Calculated properties

According to DD-PBE0 on HSE06 geometries, substitutional nickel on the silicon site in 3C-SiC (3C polytype, charge +1, spin 1/2, about C3v symmetry, nucleus: C with 4 Si at 1.89 Å, 4.78 Å from the atom with the most spin, mean of 3 alike) has an isotropic ¹³C hyperfine coupling constant of 5.44 MHz, an axial component b of the carbon-13 hyperfine tensor (A∥ = a + 2b) of 1.12 MHz and an atomic spin population (Voronoi partitioning) of 0.009 electrons.